DFT results

[PBEsol] Rh4Co5 (I4/mmm), (100) surface, 7.7 Å film: density of states within about 0.2 eV of the Fermi level = 1.528 states/eV per atom, spin polarisation near the Fermi level = -12.86 %, largest spin moment on one atom = 1.908 μB
[HSE06] Li₈Pb₃ (C2/m), (110) face, 8.1-Å-thick slab: density of states within about 0.2 eV of the Fermi level = 0.359 states/eV per atom
[PBEsol] IrNi₅Zn₄ (P4/mmm), (101) face, 5.2-Å-thick slab (remark: doubtful: the cells may differ in a second way, such as a distortion that only some of them made, so their differences needn't come from the stated change): density of states within about 0.2 eV of the Fermi level = 0.930 states/eV per atom
[PBEsol] Ga₂GeSr₂ (C2/m): density of states within about 0.2 eV of the Fermi level = 0.383 states/eV per atom, shear modulus (Hill average) = 30.12 GPa, Young's modulus (Hill average) = 72.78 GPa, Poisson's ratio (Hill average) = 0.208, longitudinal speed of sound in a polycrystal = 4.089 km/s, transverse speed of sound in a polycrystal = 2.482 km/s
[PBEsol] TaMo2C, (11-20) film, about 8 Å thick (on the ordered crystal's own axes): density of states within about 0.2 eV of the Fermi level = 0.855 states/eV per atom
[PBEsol] CrB-type YSi (Cmcm): density of states within about 0.2 eV of the Fermi level = 0.532 states/eV per atom, mean Fermi velocity = 4.216 10⁵ m/s
[PBEsol] Ca2AlF8, (100) film, about 13 Å thick (on the ordered crystal's own axes), with Ba for the outermost Ca (remark: doubtful: the cells may differ in a second way, such as a distortion that only some of them made, so their differences needn't come from the stated change): density of states within about 0.2 eV of the Fermi level = 0.942 states/eV per atom
[LDA] dimanganese arsenide (F-43m), (110) face, 3.9-Å-thick slab (remark: doubtful): density of states within about 0.2 eV of the Fermi level = 0.988 states/eV per atom, spin polarisation near the Fermi level = 13.67 %, largest spin moment on one atom = 2.607 μB
[vdW-DF-cx] Pt2Al3 (P-3m1), (11-20) surface, 8.4 Å film: density of states within about 0.2 eV of the Fermi level = 0.271 states/eV per atom
[GAM] ZrTaC2, (010) film, about 9 Å thick, with Mo for the outermost Ta: density of states within about 0.2 eV of the Fermi level = 0.340 states/eV per atom
[r2SCAN] Cu₂Pd₅Ti (I4/mmm), (100) face, 7.9-Å-thick slab: density of states within about 0.2 eV of the Fermi level = 0.304 states/eV per atom
[PBEsol] HfGaAl (P4/nmm), (001) surface, 7.0 Å film: density of states within about 0.2 eV of the Fermi level = 0.878 states/eV per atom
[TASK] AsHf₂ (P-62m), (10-10) face, 6.2-Å-thick slab: density of states within about 0.2 eV of the Fermi level = 0.474 states/eV per atom
[TASK] In₅NiY₃, (10-10) film, ≈13-Å-thick layer with the outermost In substituted by Tl, indices in the ordered crystal's lattice basis: density of states within about 0.2 eV of the Fermi level = 0.393 states/eV per atom
[PBEsol] CoFe₂Mn₂ (Fmmm), (010) face, 7.9-Å-thick slab: density of states within about 0.2 eV of the Fermi level = 1.570 states/eV per atom, spin polarisation near the Fermi level = 15.49 %, largest spin moment on one atom = 2.731 μB
[PBEsol] ordered Hf₀.₂Zr₀.₈C (I4/mmm), (110) face, 4.7-Å-thick slab: density of states within about 0.2 eV of the Fermi level = 0.135 states/eV per atom
[r2SCAN] titanium monoaluminide (Pmma), (010) face, 5.8-Å-thick slab: density of states within about 0.2 eV of the Fermi level = 1.336 states/eV per atom
[PBEsol] Au₄CuGa (Cmmm), (010) face, 5.4-Å-thick slab: density of states within about 0.2 eV of the Fermi level = 0.353 states/eV per atom
[HSE06] Fe₄Ge₂Y (P4₂/mnm), (100) face, 7.1-Å-thick slab: density of states within about 0.2 eV of the Fermi level = 0.450 states/eV per atom, spin polarisation near the Fermi level = 4.89 %, largest spin moment on one atom = 3.026 μB
[PBEsol] Co₃Fe₄ (I4/mmm): density of states within about 0.2 eV of the Fermi level = 0.744 states/eV per atom, spin polarisation near the Fermi level = -61.34 %, shear modulus (Hill average) = 100.2 GPa, Young's modulus (Hill average) = 260.6 GPa, elastic constant C11 = 297.9 GPa, elastic constant C12 = 182.5 GPa
[TM] B1 chromium(III) nitride, (001) face, 18.2-Å-thick slab (remark: not the ground state): density of states within about 0.2 eV of the Fermi level = 0.790 states/eV per atom, spin polarisation near the Fermi level = 75.68 %, largest spin moment on one atom = 2.668 μB
[PBEsol] MgIn8, (001) film, about 10 Å thick, with Cd for the outermost In (remark: doubtful): density of states within about 0.2 eV of the Fermi level = 0.483 states/eV per atom
[r²SCAN+SOC] AgAuSc (I4mm), (110) face, 9.9-Å-thick slab: density of states within about 0.2 eV of the Fermi level = 0.575 states/eV per atom
[PBEsol] ScPtNiSn (F-43m), (110) surface, 4.5 Å film: density of states within about 0.2 eV of the Fermi level = 0.750 states/eV per atom